Simulation summary

Mn₅Sn₇ (space group I4mm) by r2SCAN => volume 21.2 Å³/atom
Pt₇MoN₁₆ (space group R3̄) by r2SCAN => net moment 0.10 μB/atom